Simulation summary

interstitial H near the interface of orthorhombic Hf0.5Zr0.5O2(100) on amorphous SiO2, 2.7 Å into the amorphous SiO2 from interface 2, bonded to 1 O at charge +1, bonded to 1 Si + 1 Zr at charge -1
functional: hybrid DFT (HSE06)
remark: one site in one model; a metastable level; its depth differs with its charge; this method missed its lab check; includes rebonding
vertical level above valence band of orthorhombic Hf0.5Zr0.5O2 (charge -1 to 0): 0.08 eV
relaxation energy after the vertical transition (charge -1 to 0): 2.26 eV
mass-weighted displacement ΔQ between the charge states (0/-1): 4.9 amu^½ Å